First-principles data

gallium(III) nitride, Al<sub>Ga</sub>–N<sub>i</sub> center, charge +2, spin 1/2, about C1 symmetry, nucleus: Ga with 4 N at 1.92 to 1.97 Å, 5.36 Å from the atom with the most spin
functional: DD-PBE0 on HSE06 geometries
remark: the isotropic part lacks core polarization
isotropic hyperfine parameter a(⁶⁹Ga): 8.51 MHz
Ga-69 dipolar hyperfine constant A<sub>dip</sub> (A∥ = A<sub>iso</sub> + 2A_dip): 0.88 MHz